Simulation summary

Crystal	Space group	Theory	net spin moment [μ_B/atom]
tetragonal Mg1 O4 Rb2 Si1	I-4, tetragonal	r2SCAN	0.00